Simulation summary

1. Al(CH<sub>3</sub>)<sub>3</sub>* on Rh(111) bearing 2.5 pre-adsorbed N,N′-dimethylacetamidinate (Me-amd) ligands per nm², 1.57 nm² cell, Me-amd: N,N'-dimethylacetamidinate: rev-vdW-DF2 (remark: this method missed its lab check on clean surfaces; an adsorbed state may be short-lived; the clean surface's cell may differ in width) change in adsorption energy from the clean surface (positive if weaker) 0.68 eV
2. Ti(N(CH3)2)2Cl2 adsorbed on Al-terminated Al3Ti(110) precovered with 8.6 Cl per nm², slab area 1.4 × 10⁻¹⁴ cm² per cell: r2SCAN+rVV10//rev-vdW-DF2 (remark: the same calculation in rev-vdW-DF2 missed its lab check on clean surfaces; the surface itself rearranges; may include a further rebuilding of the surface; the layer is metastable; it binds differently on the clean surface) change in adsorption energy from the clean surface (positive if weaker) 1.62 eV
3. COOH adsorbed on a (10-15) ruthenium surface already carrying 1.8 ethylcyclopentadienyl ligands per square nanometer, slab area 1.69 × 10⁻¹⁴ cm² per cell: optB88-vdW//rev-vdW-DF2 (remark: the same calculation in rev-vdW-DF2 missed its lab check on clean surfaces; the clean surface's cell may differ in width) change in adsorption energy from the clean surface (positive if weaker) -0.10 eV
4. BH<sub>2</sub>* on F-precovered Ir(211), 12.8 F nm⁻², slab area 1.09 × 10⁻¹⁴ cm² per cell: r2SCAN+rVV10//rev-vdW-DF2 (remark: the same calculation in rev-vdW-DF2 missed its lab check on clean surfaces; a bond is so stretched that an adsorbate may be little more than its pieces; the layer rearranges into a higher form than its reference, and a lower one may exist; an adsorbed state may be short-lived) change in adsorption energy from the clean surface (positive if weaker) 0.42 eV